Computed values

Calculations on Mg2CdZnSe4 (Amm2) with DD-r²SCANH yield a theoretical band gap of 3.20 eV. Calculations on SnZn4S5 (Imm2) (on the lattice of SnZn4Se5) with DD-RSH-CAM+SOC (remark: doubtful: the cells may differ in a second way, such as a distortion that only some of them made, so their differences needn't come from the stated change) yield a theoretical band gap of 2.69 eV. Calculations on Li₂LaBiSe₂S₂ (P2/m, monoclinic) with DD-r²SCANH yield a theoretical band gap of 2.34 eV. With HSE06, we obtain for Mn₃ZnC (Pm-3m, cubic) (+1.2% (110) biaxial strain) a theoretical band gap of 0.00 eV. With HSE06, we obtain for In₄GaSb₅ (Imm2, orthorhombic) a theoretical band gap of 0.28 eV. Experiment gives Ga0.2In0.8Sb (alloy, F-43m) a band gap of 0.23 eV (polycrystal, 300 K, electrical and optical). With HSE06, we obtain for LiBaScAs₂ (I-4m2, tetragonal) a theoretical band gap of 1.20 eV. Calculations on LiBSe2 (I-42d) (at 4.5 GPa) with r²SCAN yield a theoretical band gap of 2.12 eV. Calculations on LiZrRhSn (F-43m) with HISS yield a theoretical band gap of 1.86 eV. With PBEsol+DMFT, we obtain for Cu3GaS4 (I-42m) a theoretical band gap of 0.00 eV. Calculations on TiNbO4 (I-4m2) (-2% uniaxial strain along [001]) with HSE06 yield a theoretical band gap of 0.00 eV. Calculations on MgZn2SeTeS (Cm) with OFR2 yield a theoretical band gap of 1.38 eV. With HISS+SOC, we obtain for InAl₃AsP₃ (Amm2, orthorhombic) a theoretical band gap of 1.81 eV.